{"compound": "Ca4SnPbO8", "space_group": "P2/m", "method": "DFT (PBEsol)", "mixing energy relative to Ca2PbO4 and Ca2SnO4 in the Pbam structure [meV per atom]": 3.420}